monoclinic Al1 As2 Ga1 In4 Li8 in C2/m; MACE-MPA-0 (machine-learned potential) (remark: doubtful: the cell and its end members may not have kept one structure); energy of mixing from Li4In2GaAs and Li4In2AlAs in the R-3m structure 5.837 meV/atom